crystal, space group, functional, remark, AFS (sum of spin-up and spin-down) [Å⁻²], mean Fermi velocity vF [×10⁵ m/s], density of states at the Fermi level [states/(eV atom)]
NiSi2, "Fm-3m, No. 225", r2SCAN + spin-orbit coupling, not checked against measurements, 22.1, 8.08, 0.272
PtCu3, Pm-3m, HSE06 hybrid DFT, not checked against measurements, 32.2, 11.1, 0.249